First-principles data

compound & symmetry & functional & result \\
\hline
Rb$_2$EuCdBi$_2$ & P$\bar{4}$m2, #115 & r2SCAN+rVV10 & electron mass (in the ab plane) 0.48 m_e; electron mass (along c) 0.61 m_e \\
Cs$_2$NaCrF$_6$ & R$\bar{3}$m, #166 & r2SCAN+U & electron mass (in the ab plane) 9.7 m_e \\
CaBi$_2$O$_4$ & R3m, #160 & r2SCAN & electron mass (in the ab plane) 0.52 m_e; electron mass (along c) 1.3 m_e \\
Ba$_2$UO$_3$N & Immm, #71 & r2SCAN & electron mass (along b) 0.86 m_e; electron mass (along a) 0.93 m_e; electron mass (along c) 1.1 m_e \\